AgPdZr4(110) surface (P4/mmm, #123), 9.3 Å film
functional: PBEsol
density of electronic states g(E) within roughly 0.2 eV on either side of the Fermi level: 1.157 states/eV per atom

Al3Rh2Fe(110) surface (P4/mmm, #123), 6.2 Å film
functional: HSE06
density of electronic states g(E) within roughly 0.2 eV on either side of the Fermi level: 0.252 states/eV per atom
degree of spin polarisation around EF: -25.36 %
maximum site-projected spin moment: 2.719 μB